Hf4PdCu [P4/mmm] / DFT-r2SCAN (remark: metallic, and in good metals electrons carry most of the heat) / electronic contribution to the thermal conductivity at 300 K (Wiedemann–Franz law) 23 W/mK / B/G 2.64 / compressional wave velocity 3.96 km/s / sound velocity v<sub>T</sub> (shear mode) 1.99 km/s / average acoustic velocity 2.23 km/s / Debye temperature θ<sub>D</sub> 249 K / minimum lattice contribution to the thermal conductivity 0.62 W/mK
hexagonal N1 Sn3 Zr5 [P6<sub>3</sub>/mcm, No. 193] / DFT-r2SCAN (remark: metallic, and in good metals electrons carry most of the heat) / electronic contribution to the thermal conductivity at 300 K (Wiedemann–Franz law) 9.2 W/mK / B/G 1.69 / compressional wave velocity 5.43 km/s / sound velocity v<sub>T</sub> (shear mode) 3.13 km/s / average acoustic velocity 3.47 km/s / Debye temperature θ<sub>D</sub> 382 K / minimum lattice contribution to the thermal conductivity 0.89 W/mK
orthorhombic Mo1 Rh2 W1 [Pmm2, No. 25] / DFT-r2SCAN (remark: metallic, and in good metals electrons carry most of the heat) / electronic contribution to the thermal conductivity at 300 K (Wiedemann–Franz law) 56 W/mK / B/G 2.05 / compressional wave velocity 5.98 km/s / sound velocity v<sub>T</sub> (shear mode) 3.25 km/s / average acoustic velocity 3.62 km/s / Debye temperature θ<sub>D</sub> 442 K / minimum lattice contribution to the thermal conductivity 1.2 W/mK
trigonal La1 N1 O2 Sc2 [P-3m1, No. 164] / DFT-r2SCAN (remark: metallic, and in good metals electrons carry most of the heat) / electronic contribution to the thermal conductivity at 300 K (Wiedemann–Franz law) 53 W/mK / B/G 1.40 / compressional wave velocity 7.50 km/s / sound velocity v<sub>T</sub> (shear mode) 4.54 km/s / average acoustic velocity 5.02 km/s / Debye temperature θ<sub>D</sub> 637 K / minimum lattice contribution to the thermal conductivity 1.7 W/mK